r2SCAN+rVV10 gives tetragonal Ag2 K1 S4 Sb1 (space group I-42m) an integrated molar absorption coefficient of the strongest IR line of 462 km/mol per formula unit, a summed intensity of all IR-active modes per unit volume of 7.84 km/mol per Å³, a fraction of the total IR intensity in the strongest line of 30 % and a highest Γ-point phonon frequency without LO–TO splitting of 379 cm-1.

r2SCAN gives triclinic Lu4 O12 Zr3 (space group P-1) a LTC in the direction of easiest heat flow at 300 K from the phonon Boltzmann equation at the r2SCAN level of 5.63 W m⁻¹ K⁻¹.

r2SCAN+rVV10 gives α-NaVO3 a bulk modulus B of 37 GPa.

r2SCAN+rVV10 predicts that orthorhombic Co1 Fe1 Ho1 (space group Imma) (remark: 4f moments left out) has a total magnetic moment per atom of 1.04 Bohr magnetons per atom.